When AlScO3 (P3m1) is calculated with MS2 (remark: doubtful: it includes the strain energy of another functional's geometry), the enthalpy of formation is -3.31 eV/atom.
We ran LDA on SbB6N7 (Fmm2) (remark: doubtful: it includes the strain energy of another functional's geometry) and found that its enthalpy of formation is -0.87 eV/atom.